[GGA-PBEsol] lead metaantimonate [P-31m]: Voigt–Reuss–Hill shear modulus = 45.91 GPa, Hill Young's modulus EH = 119.8 GPa, C11 = 227.4 GPa, C12 = 113.3 GPa, C13 = 60.21 GPa, C33 = 102.3 GPa